Calculated properties

one Ni adatom on strained Cu(100) (εxx = εyy = +1.5%) | r²SCAN+rVV10 | d(ad–Cu), shortest, most stable site 2.34 Å | vertical distance above the outermost atom of the clean surface, at the minimum-energy site 1.46 Å | Bader charge at the most stable site 0.00 e | abs(ms) of the adatom from Hirshfeld partitioning, lowest-energy adsorption site 0.93 μB